Simulation summary

[r²SCAN+rVV10] SnO2 with an amorphous structure, reaction Sn-O + NH3 → Sn-NH2 + H-O of one molecule with one Sn-O bond, at one 2.01 Å bond picked for a low transition state, with the attacked Sn bonded to 6 O, and the leaving O to 3 Sn at angles of 132° and 138° to the bond, in the product (remark: a learned potential made the glass; other bonds change too; the attacked bond doesn't fully break): Bader charge of the attacked Sn = 2.58 e, Bader charge of the leaving O = -1.29 e, Bader charge of the molecule's N = -1.37 e, Bader charge of the transferred H = 0.65 e